Simulation summary

According to DFT (r2SCAN), rhombohedral magnesium zirconium carbide MgZr$_4$C$_3$ (#166) has a wavelength of the reflectance dip of 660 nm and a R at the reflectance dip of 45 %.

At the DFT (r2SCAN) level, Ti6C5F (C2/m) shows a wavelength of the reflectance dip of 540 nm and a R at the reflectance dip of 37 %.

At the DFT (r2SCAN) level, monoclinic intermetallic Mg$_8$NiRh$_2$ (#12) shows a wavelength of the reflectance dip of 520 nm and a R at the reflectance dip of 55 %.

According to DFT (r2SCAN), rhombohedral intermetallic SrRhCu$_2$ (#160) has a wavelength of the reflectance dip of 670 nm and a R at the reflectance dip of 47 %.

At the DFT (r2SCAN) level, cubic intermetallic PdPtCuSn (#216) shows a wavelength of the reflectance dip of 410 nm and a R at the reflectance dip of 24 %.

According to DFT (r2SCAN), orthorhombic intermetallic PtZn$_3$ (#59) has a wavelength of the reflectance dip of 440 nm and a R at the reflectance dip of 42 %.

At the DFT (r2SCAN) level, cubic intermetallic HfFeNi$_4$ (#216) shows a wavelength of the reflectance dip of 440 nm and a R at the reflectance dip of 49 %.

At the DFT (r2SCAN) level, orthorhombic intermetallic Ti$_5$Rh$_6$Zn (#71) shows a wavelength of the reflectance dip of 630 nm and a R at the reflectance dip of 46 %.